Task: estimate the DFT-PBE result for In-site Sn (SnIn) in rhombohedral Al₃As₅GaIn (space group R3m) (sublattice concentration 1/4).
Answer: substitutional energy 0.89 eV

Q: What does DFT-PBEsol give for Bi substituting for Mg in Mg2Pt3O8 (space group R-3m) (1 in 4)?
A: The substitutional energy is 4.21 eV.

Task: estimate the BLYP result for Sc-site Pb (PbSc) (site 1 of 2) in rhombohedral AlN₄Sc₃ (space group R3̄m) (sublattice concentration 1/12) (remark: doubtful: it includes the strain energy of another functional's geometry).
Answer: substitutional energy 8.19 eV

Task: estimate the PET-MAD-S 1.6 (machine-learned potential) result for Al-site Hg (HgAl) in rhombohedral AlAsGaN (space group R3m) (sublattice concentration 1/7).
Answer: substitutional energy 1.56 eV

Task: estimate the PBE+D3(BJ) result for Te-site P (PTe) (site 2 of 3) in trigonal Sb₂SeTe (space group P3m1) (sublattice concentration 1/9) (remark: doubtful).
Answer: substitutional energy 0.72 eV

Q: What does DFT-PBEsol give for Mn substituting for Ga in wurtzite GaN (space group P63mc) (1 in 18)?
A: The substitutional energy is 1.93 eV.

Q: What does DFT-PBEsol give for Ge substituting for Al (site 1 of 3) in InAl3O6 (space group R3) (1 in 12)?
A: The substitutional energy is 5.71 eV.

Task: estimate the DFT-PBE result for Ca-site Sr (SrCa) in hexagonal CaPd₅ (space group P6/mmm) (sublattice concentration 1/6) (remark: doubtful: it includes the strain energy of another functional's geometry).
Answer: substitutional energy 0.05 eV

Task: estimate the DFT-r2SCAN result for Li-site Mg (MgLi) in rock-salt lithium chloride (sublattice concentration 1/27).
Answer: substitutional energy 3.47 eV

Q: What does SevenNet-0 (machine-learned potential) give for Sb substituting for Sn in BaAg2SnS4 (space group I222) (1 in 4)?
A: The substitutional energy is 0.84 eV.

Task: estimate the rev-vdW-DF2 result for Te-site As (AsTe) in hexagonal MoSeTe (space group P6̄m2) (sublattice concentration 1/8).
Answer: substitutional energy 0.56 eV

Task: estimate the DFT-PBE result for O-site Cl (ClO) (next to 2 Si and 1 Zn) in monoclinic zinc metasilicate (space group C2/m) (sublattice concentration 1/18).
Answer: substitutional energy 4.38 eV

Q: What does DFT-r2SCAN give for Si-site Ga (GaSi) (site 4 of 5) in monoclinic Co₄NiSi₁₀ (space group C2/m) (sublattice concentration 1/30)?
A: The substitutional energy is 0.43 eV.

Q: What does DFT (LDA) give for In-site Pb (PbIn) (next to 1 In and 3 Te) in trigonal GaIn₃Se₂Te₂ (space group P3m1) (sublattice concentration 1/12) (remark: doubtful: it includes the strain energy of another functional's geometry)?
A: The substitutional energy is 1.12 eV.

Task: estimate the PBE+D3(BJ) result for Bi-site Pb (PbBi) in rhombohedral BiNaTe₂ (space group R3̄m) (sublattice concentration 1/7) (remark: doubtful: it includes the strain energy of another functional's geometry).
Answer: substitutional energy 0.39 eV

Q: What does DFT-PBEsol give for C-site Cl (ClC) (site 2 of 3) in rhombohedral C₅NbTa₄ (space group R3̄m) (sublattice concentration 1/20)?
A: The substitutional energy is 3.08 eV.

Q: What does DFT-r2SCAN give for an As substitutional (AsSn) in bct tin (space group I4/mmm) (sublattice concentration 1/32) (remark: doubtful: it includes the strain energy of another functional's geometry)?
A: The substitutional energy is -0.96 eV.

Q: What does SevenNet-l3i5 (machine-learned potential) give for O-site N (NO) in CaCl2-type germanium dioxide (-1% (100) epitaxial strain, dopant fraction 1/16)?
A: The substitutional energy is 4.67 eV.

Q: What does SevenNet-l3i5 (machine-learned potential) give for Pt substituting for Au in Mo6IrAu (space group Pm-3) (1 in 4)?
A: The substitutional energy is -1.06 eV.

Task: estimate the DFT-r2SCAN result for Ga-site Hg (HgGa) (site 1 of 5) in trigonal Ga₅InN₆ (space group P3m1) (sublattice concentration 1/15).
Answer: substitutional energy 4.94 eV

Task: estimate the PET-OMat-S (machine-learned potential) result for Nb substituting for Ti (site 1 of 2) in HfZrTi2O8 (space group Imm2) (1 in 6).
Answer: substitutional energy 1.24 eV

Q: What does DFT-PBE give for W-site Ta (TaW) in hexagonal MoSe₂Te₂W (space group P6̄m2) (sublattice concentration 1/4) (remark: doubtful: it includes the strain energy of another functional's geometry)?
A: The substitutional energy is -0.54 eV.

Task: estimate the PET-MAD-S 1.6 (machine-learned potential) result for V substituting for Ta in TaW2MoN4 (space group P-3m1) (1 in 4).
Answer: substitutional energy -0.66 eV

Q: What does SCAN give for O-site Cl (ClO) (site 2 of 3) in trigonal MgO₆Zn₅ (space group P31m) (sublattice concentration 1/18) (remark: doubtful: it includes the strain energy of another functional's geometry)?
A: The substitutional energy is 2.69 eV.